First-principles data

When an adatom of Hf on free-standing monolayer 1T-HfS2 is calculated with rev-vdW-DF2 (remark: such values missed their lab check), the trap level E_t − E_v (-1/0) is 1.15 eV, the trap depth E_c − E_t (-1/0) is 0.07 eV, the ε(0/-1) − E_vac is -5.37 eV, the trap level E_t − E_v (-2/-1) is 1.55 eV, the trap depth E_c − E_t (-2/-1) is -0.33 eV and the ε(-1/-2) − E_vac is -4.97 eV.

When a tungsten-on-silicon substitution in 4H-silicon carbide (4H polytype, quasi-cubic (k) Si site, charge +1, 1 unpaired electron, no free-carrier scattering, averaged over directions) is calculated with r²SCAN + T-matrix and Boltzmann transport (remark: this method missed its lab check on dopants that give free carriers; the defect's scattering is probably a little low; leaves out scattering by the defect's spin or reorientation; rough, as its electronic state depends on the k-points), the lattice thermal conductivity κ_L (300 K, 1e17 defects/cm³) is 422 W/m·K, the phonon thermal conductivity at 300 K and a defect density of 1 × 10¹⁸ cm⁻³ is 383 W/m·K, the phonon contribution to the thermal conductivity at 300 K with 1 × 10¹⁹ defects per cm³ is 272 W/m·K and the κ_latt(300 K) at a defect concentration of 1×10²⁰ cm⁻³ is 120 W/m·K.

We ran harmonic transition-state theory on optB88-vdW//rev-vdW-DF2 on the reaction Ru(C6H6)(chd)* → Ru(cyclo[CCHCHCHCHCH])(chd)* + H* on Al-terminated RuAl(100) precovered with 1.9 CH3CH(CH2)CH3 per nm² (1.61 nm² cell, chd: 1,3-cyclohexadiene) (remark: the same calculation in rev-vdW-DF2 missed its lab check on clean surfaces' barriers; the barrier may be too low, as DFT didn't follow the whole path; any barrier to entering the layer is left out; may be too fast, as any rise to the separated fragments isn't counted) and found that its log10 of the reactive sticking coefficient at 300 °C, neglecting site blocking by the layer is -0.5.

When a Si dangling bond (backed by three Si, a centre of the Pb family) with added OH near the interface of SiO2 on Si0.75Ge0.25(110) strained to Si (0.8 Å into the Si0.75Ge0.25 from interface 2) is calculated with r2SCAN (remark: one site in one model; the site was built around H, so may be tight; a lower structure may be missing; not checked against measurements), the E_b (positive if bound) relative to an isolated OH radical at fixed charge 0 is 4.39 eV, the binding energy relative to the gas-phase OH radical (positive when bound), Fermi energy at the VBM of Si0.75Ge0.25 is 4.39 eV, the E_b relative to an isolated OH radical (positive if bound), E_F at midgap of Si0.75Ge0.25 is 4.39 eV and the E_bind (> 0 for bound) with respect to free OH•, E_F at CBM(Si0.75Ge0.25) is 4.39 eV.

When a Ga atom (neighbours O at 1.81, 1.83, 1.88 and 2.07 Å; nearest metal Ga at 2.84 Å; 2.88 Å from the defect) at an O vacancy (charge +2; the missing O was bonded to 1 In and 2 Ga; nearest metals In at 2.3 Å, Ga at 2.5 Å, Ga at 2.9 Å, Ga at 3.1 Å and Ga at 3.3 Å) in amorphous In-Ga oxide (In:Ga = 1:5) is calculated with r2SCAN (remark: such values missed their lab check; a learned potential made the glass; includes a lasting rearrangement of the glass), the ⁷¹Ga quadrupole coupling constant (C_Q) is 35.1 MHz and the asymmetry parameter η of the electric field gradient tensor is 0.65.

We ran HSE06 ΔSCF on r²SCAN+rVV10 geometries on a C atom (bonded to H, O and 2 C) of intact adsorbed iPrOH on hydroxyl-covered monoclinic HfO2(001) with a bridging OH density of 7.6 × 10¹⁴ cm⁻² (coverage 0.95 per nm²) (remark: not checked against measurements) and found that its shift in C 1s binding energy relative to the C with H, O and 2 C neighbours in gaseous iPrOH is -0.12 eV.

We ran rev-vdW-DF2 on C2H2 adsorbed on Al/Cu-terminated θ-CuAl2(101) and found that its minimum bond length from adsorbed-species carbon to surface aluminum is 1.98 Å, its minimum bond length from adsorbed-species carbon to surface copper is 2.16 Å, its C–H bond length in the adsorbate is 1.10 Å and its r(C–C) within the adsorbate is 1.38 Å.

We ran r²SCAN on HSE06 geometries on an yttrium-on-titanium substitution in anatase titanium dioxide (#141) (charge 0, spin 1/2, about C2v symmetry, nucleus: O with 3 Ti at 1.91 to 2.00 Å, 2.67 Å from the atom with the most spin, mean of 4 alike) (remark: a lower, rearranged state exists; in a test radical the isotropic part was over 25% off the all-electron value) and found that its Fermi contact hyperfine coupling a_iso of ¹⁷O is -11.8 MHz and its electron–nuclear dipolar coupling constant T for ¹⁷O (A∥ = A_iso + 2T) is -7.98 MHz.

We ran HSE06-D3(BJ)//r²SCAN+rVV10 on the reaction O-H* + Si(OMe)4 + MeNH2 → O-Si(OMe)3* + MeOH + MeNH2 (first ligand exchange) on α-cristobalite SiO2(101) surface with 4.9 single silanol groups/nm² (1.63 nm² cell) and found that its theoretical band gap of the thin slab before the reaction step (surface states included) is 7.75 eV, its slab HOMO energy vs. vacuum before reaction is -9.20 eV, its position of the initial slab's lowest empty electronic state relative to E_vac is -1.44 eV, its theoretical HOMO–LUMO gap of the thin slab after reaction (including surface states, any gaseous by-product removed) is 7.33 eV, its E_HOMO (slab, vs. vacuum, after reaction, any gas product removed) is -8.16 eV and its slab LUMO energy relative to vacuum after the reaction step (any gaseous product removed) is -0.82 eV.

We ran r²SCAN+rVV10 on a Cl atom (in Cl4W; bonded to W, and to Ti of the surface; one of 4 alike) of the adsorbed product of the step WCl5 → WCl4* + Cl* on clean TiN(100) (coverage 0.86 per nm²) (remark: may be in another magnetic state; the product may have lower forms) and found that its internuclear distance of the chlorine-tungsten bond is 2.42 Å, its Cl–Ti bond length to the surface is 2.48 Å and its vertical offset Δz from the highest non-H atom of the pre-adsorption surface is 2.5 Å.

We ran PBEsol on r²SCAN geometries on an added Ag atom in a-Si3N4 (charge +2, Fermi level at mid-gap, mean over cells' lowest sites) (remark: not checked against measurements; a learned potential made the glass; charge or spin leaves the guest in some cells; the guest binds to a flaw of the glass in some cells) and found that its dissolution energy relative to bulk Ag is 3.45 eV and its E_sol (ref. free Ag atom) is 0.36 eV.

We ran TASK on oxygen vacancy (V_O) close to the interface between amorphous SiO2 and amorphous InGaZnO4 (model 2) (0.5 Å into the amorphous InGaZnO4 from interface 1) (remark: one site in one model; a metastable level in HSE06; the glass itself may hold the carrier; includes a wider rearrangement of the stack; the carrier is trapped on other atoms nearby; the same calculation in HSE06 missed its lab check) and found that its trap energy E_T − E_V for the -1/-2 transition, with respect to the a-InGaZnO4 valence band is 2.05 eV.